wurtzite ZnO (P63mc, no. 186), substitutional Mo impurity at the Zn site, charge +3, spin 1/2, about Cs symmetry, nucleus: Mo with 5 O at 1.79 to 2.16 Å, part of the defect and with the most spin by PBEsol on HSE06 geometries (remark: transition-metal guests' couplings missed their lab check; the orbital term is left out, and may be large) → A_iso(⁹⁵Mo) 61.8 MHz, molybdenum-95 axial hyperfine coupling b (A∥ = a + 2b) 32.4 MHz